Simulation summary

Crystal; Symmetry; System; Theory; Result; observed
cobalt monoaluminide (CoAl); R-3m; (11-20) surface plane, film thickness 6.7 Å; DFT (PBEsol); calculated band gap 0.00 eV; bulk CoAl (Pm-3m): band gap 0 eV (metallic, no gap)
GePb; F-43m; -; DFT (PBE); "cell length a 6.424 Å; theoretical density 7.011 g cm⁻³; average nearest-neighbor distance 2.782 Å; average distance from Pb to its 4 nearest neighbors 2.782 Å"; -